First-principles data

Calculations on the band of the O-H stretch of weakly hydrogen-bonded OH bonded to Si (one mode per cell) at the reacting site after the step O-HfCl3* + glycol → O-HfCl2(OCH2CH2OH)* + HCl (earlier: HfCl4 binds at O-H and loses Cl as HCl) on α-cristobalite SiO2(101) with 4.9 single silanols per nm² (1.6 nm² cell) with r2SCAN+rVV10 (remark: such values missed their lab check in r2SCAN+rVV10; the product may have lower forms; rough for a hydrogen-bonded group) yield an anharmonic frequency (Morse estimate) of 3553 1/cm.

Calculations on the band of the O-H stretch of hydrogen-bonded OH bonded to two Hf (one mode per cell) at the reacting site before the step O-H* + O-MoO2Cl* → (O)2MoO2* + HCl (earlier: MoO2Cl2 binds at O-H and loses Cl as HCl) on hydroxylated monoclinic HfO2(001), with 7.6 bridging OH per nm² (1.1 nm² cell) with r2SCAN+rVV10 (remark: such values missed their lab check in r2SCAN+rVV10; rough for a hydrogen-bonded group) yield an anharmonic frequency (Morse estimate) of 2708 1/cm.

With r2SCAN+rVV10, we obtain for the band of the O-H stretch of weakly hydrogen-bonded OH bonded to Ga and In (one mode per cell) at the reacting site after the step O-Si(SiCl3)Cl2* + H2O → O-Si(SiCl3)Cl(OH)* + HCl (earlier: Si2Cl6 binds at O-H and loses Cl as HCl; SiCl3 = trichlorosilyl) on a-InGaZnO4 (6.9 OH/nm²) (1.2 nm² per periodic cell) (remark: such values missed their lab check in r2SCAN+rVV10; one small patch, and a learned potential made the glass; the product may have lower forms; rough for a hydrogen-bonded group) an anharmonic frequency (Morse estimate) of 3524 1/cm.